inverse spinel zinc orthostannate in No. 91, Mo_i by r²SCAN (remark: the spin is unsure; a lower state may be missing) -> number of unpaired electrons in the +6 charge state 0.0, number of unpaired electrons in the +5 charge state 1, on-site magnetic moment of Mo in the +5 charge state, integrated over the PAW sphere 0.85 μ_B
gas-phase proton-transfer reaction SiH2ClCH3 + H2 → SiH3Cl + CH4 by PBE0-D3(BJ)//ωB97X-D3(BJ) -> enthalpy of reaction at 298 K -5.3 kJ mol⁻¹